Calculated properties

Cu3Au2Ag3Sn4 in P2/m was studied in r2SCAN+rVV10, where its density of states within about 0.4 eV of the Fermi energy equals 0.340 states/eV per atom.
PbCdS2 in Pmn21 was studied in DFT-PBEsol, where its calculated VBM–CBM gap equals 1.03 eV.
Within DFT (LDA), lanthanum yttrium oxide in Cm, No. 8 (+1% biaxial strain in the (001) plane) (remark: doubtful) is found to have a directionally averaged hole effective mass (harmonic mean) of 1.624 mₑ.
barium triselenide in P4̄2₁m, No. 113 (+2.25% biaxial strain in the (001) plane) was studied in DFT-PBEsol (remark: without LO-TO splitting), where its highest Γ-point phonon frequency equals 238 cm^-1.
cubic strontium molybdate(IV) in Pm3̄m, No. 221 was studied in DFT-PBEsol, where its bulk modulus equals 202 GPa.
HfTiN in Cmmm, No. 65 (-3% uniaxial strain along [010]) was studied in PET-OMAD-S (machine-learned potential), where its ΔE vs. the undeformed cell equals 13.18 meV/atom and its uniaxial stress (tension positive) equals -10.54 GPa.
Within DFT-PBEsol, Hf₂NiCu in Amm2, No. 38 (-1% biaxial strain in the (001) plane) (remark: doubtful) is found to have a strain perpendicular to the (001) plane of 0.975 %.
delta-Al₃Ni₂ was studied in r2SCAN+rVV10, where its density of states within about 0.2 eV of the Fermi energy equals 0.244 states/eV per atom.
Cs2NaLaCl6 in P4/mmm (P4/mmm order with 33% unlike pairs) was studied in vdW-DF-cx, where its relative energy E_rel (reference: Fm3̄m ordering) equals 66.93 meV/atom.
Within PET-MAD-S 1.6 (machine-learned potential), Pb2SSe in C2/m (+1% biaxial strain in the (001) plane) is found to have a ΔE vs. the undeformed cell of 1.578 meV/atom and an average of the two in-plane principal stresses (tension taken as positive) of 0.880 GPa.
Within PET-MAD-S 1.6 (machine-learned potential), In2BAsSb2 in Pm (remark: without LO-TO splitting) is found to have a highest Γ-point phonon frequency of 517 cm^-1.
Within DFT (LDA), Sr₂HfSnO₆ in P4/m, No. 83 (+2% biaxial strain in the (001) plane) is found to have a calculated Eg^dir of 3.635 eV.